| compound | case | theory | Fermi contact hyperfine coupling a_iso of ¹⁷O [MHz] | anisotropic ¹⁷O hyperfine coupling constant b (A∥ = a + 2b) [MHz] | e²qQ/h for ¹⁷O [MHz] | net unpaired spin inside the atomic Voronoi polyhedron [electrons] |
|---|---|---|---|---|---|---|
| ZnO | N–N complex (NO–NO), charge -1, spin 1/2, about Cs symmetry, nucleus: O with 4 Zn at 1.97 to 2.00 Å, 3.25 Å from the atom with the most spin, mean of 2 alike | DD-PBE0 on HSE06 geometries | -3.58 | -2.63 | 0.18 | 0.014 |